According to r2SCAN+rVV10, a gain peak (mostly the O-H stretch of OH bonded to Si) in the infrared difference spectrum (after less before, reacting groups only, field normal to the surface, 20 cm-1 line width) of the step O-Ru(C5H5)* + H2O → O-Ru(OH)* + CpH (earlier: RuCp2 binds at O-H and loses Cp as CpH) on α-cristobalite SiO₂(101) slab bearing 4.9 single silanols (≡Si-OH) per square nanometer of surface (1.6 nm² cell) (remark: not checked against measurements; the product may have lower forms) has an infrared intensity gained (per cell, as that of one line of the same height) of 14 km/mol.